Computed values

ordered GaTe₀.₅Se₀.₅ (P-6m2, No. 187)
functional: PBE+D3(BJ)
computed gap between filled and empty levels: 0.184 eV

Fe₂W₂Ni (Cmmm, No. 65)
functional: WC
remark: doubtful: it includes the strain energy of another functional's geometry
energy of formation: 0.11 eV/atom